Computed values

Q: What does r2SCAN+D3(BJ) give for Pt4 S3 Se7 Ti1 (Cm, monoclinic)?
A: The formation energy is -0.62 eV per atom.

Task: estimate the r²SCAN result for Au2 Ba5 O8 (I4/mmm, tetragonal).
Answer: hole mass (harmonic mean over directions) 1.958 m_e

Task: estimate the PBEsol+DMFT result for the (101) surface of Al4 Fe1 Mn1 (P4/mmm, tetragonal) (thickness t = 11.3 Å).
Answer: largest lasting moment of a d shell in the paramagnet 2.859 μB and largest instantaneous moment of a d shell 3.167 μB

Q: What does GGA-PBEsol give for Mg2 Y1 (I41/amd, tetragonal)?
A: The lowest optical phonon at the zone centre (negative if imaginary) is 71.94 cm⁻¹.

Q: What does r2SCAN+D3(BJ) give for a neutral V_O center (2-fold site) in Cl4 Hg2 K2 O3 S1 (P21/m, monoclinic) (pure-element reservoirs, 24-atom supercell) (remark: doubtful: it includes the strain energy of another functional's geometry)?
A: The formation energy is 2.65 eV.

Q: What does HSE give for Bi substituting for Sn (site 3 of 7) in Sn7Ge3Si4 (Cm) (1 in 21)?
A: The density of states within about 0.4 eV of the Fermi level is 0.171 states/eV per atom.

Task: estimate the r²SCAN result for a neutral Zn vacancy in YRhZn4 (F-43m) (24-atom cell).
Answer: mean outward shift of the defect site's first shell of neighbours -0.070 Å and largest shift of a host atom 0.107 Å

Task: estimate the HSE result for the (010) surface of BaHOCl (Pnma) (11.9 Å film).
Answer: ionization energy 6.56 eV